First-principles data

Task: estimate the LAK on r²SCAN geometries result for an O atom (bonded to 2 Ga and 1 Zn; 2.59 Å from the defect) at interstitial H (charge -1; as H on metal; nearest metals In at 1.9 Å, In at 2.2 Å, Ga at 2.6 Å, Ga at 2.6 Å and Zn at 2.8 Å) in amorphous InGaZnO4 (remark: such values missed their lab check; a learned potential made the glass; usually not the lowest form at this charge).
Answer: quadrupole coupling C_Q of ¹⁷O 4.85 MHz